Calculated properties

- cubic CaF2(110)/monoclinic Y2MoO6(100): r²SCAN+rVV10 work of separation W_sep 0.868 J m⁻², d_min (film–substrate) 2.22 angstrom, interface dipole potential -1.95 eV
- AlGaN (Al content 18.75%)/AlGaN (Al content 81.25%) grown on AlN(0001): HSE06 with spin–orbit coupling (remark: this method failed a lab check: barrier for holes) barrier height for holes going from the first layer to the second layer 0.646 eV
- β-Mg2V2O7(001)/cubic CdSe(110) junction: r²SCAN+rVV10 with HSE06 band edges barrier height for holes going from the film to the substrate -2.63 eV, barrier height for electrons going from the substrate to the film 0.202 eV
- tetragonal W2B(211)/fcc Au(100): r²SCAN+rVV10 work of separation W_sep 3.26 J m⁻², d_min (film–substrate) 2.15 angstrom, contact potential difference -0.306 eV
- La contact on Si(110): r²SCAN with HSE06 band edges electron barrier height 0.418 eV, hole barrier height 0.701 eV [experimental value: La on Si: Schottky barrier for electrons 0.4 eV (n-type), Schottky barrier for holes 0.7 eV (p-type)]
- AlB2-type YSi2(10-10)/tetragonal AgInS2(110), fit 4: r²SCAN+rVV10 (remark: this method failed a lab check: work of separation) work of separation W_sep 0.968 J m⁻²
- Pt2HfSi (space group Cmcm): DFT-r2SCAN net magnetic moment μ 0.00 μB per atom
- hexagonal YCu5(10-10)/cubic TiN(100): r²SCAN+rVV10 work of separation W_sep 1.61 J m⁻², d_min (film–substrate) 2.20 angstrom, contact potential difference 0.561 eV
- vertical YOBr/CdPSe3 heterostructure of monolayers: r²SCAN+rVV10 with HSE06 band edges (remark: this method failed a lab check: barrier for holes) barrier height for holes going from the bottom layer to the top layer 1.81 eV
- film of fcc Cu(111) on rhombohedral MoS2(0001): r²SCAN+rVV10 with HSE06 band edges (remark: this method failed a lab check: a barrier's change between two metals on one substrate) electron barrier height 0.423 eV, hole barrier height 0.988 eV
- InGaP (In content 43.75%)/AlGaAs (Al content 50%) grown on GaAs(001): HSE06 with spin–orbit coupling barrier height for electrons going from the first layer to the second layer 0.187 eV, barrier height for holes going from the first layer to the second layer -0.185 eV, calculated band gap Eg of the first layer 1.95 eV, calculated band gap Eg of the second layer 1.96 eV
- rhombohedral CsICl2(01-12)/tetragonal CuInS2(101) junction: r²SCAN+rVV10 with HSE06 band edges barrier height for holes going from the film to the substrate -1.83 eV, barrier height for electrons going from the substrate to the film 0.190 eV